According to LDA on r2SCAN+rVV10 geometries, a free-standing (011) film of 8 cation layers cut from polar orthorhombic (Pca21) ZrO2 (polar axis c, with 3 H2O taken up on each face and 1 × (H⁺ taken off on the positive face and H⁺ added on the negative face) per 38 Å² cell) (remark: not checked against measurements) has a surface energy (mean of both faces, relative to the crystal and free H2O at 0 K) of -0.48 J/m², an energy relative to the bulk monoclinic (P21/c) phase and free H2O at 0 K of -103.1 meV per cation and an energy of the crystal that it was cut from relative to the bulk monoclinic (P21/c) phase of 40.1 meV per cation.